- a-InGaZnO4, In atom (with a share of the trapped electrons; neighbours O at 2.16, 2.16, 2.21 and 2.29 Å; nearest metal Zn at 2.79 Å; 1.71 Å from the defect) at an O vacancy (charge 0; the missing O was bonded to 1 In and 3 Zn; nearest metals Zn at 1.6 Å, In at 1.7 Å, Zn at 1.8 Å, Zn at 2.8 Å and Zn at 3.3 Å): HSE06 ΔSCF on r2SCAN geometries (remark: not checked against measurements; a learned potential made the glass; includes a lasting rearrangement of the glass) In 3d binding energy relative to the average for indium in the defect-free film -0.58 eV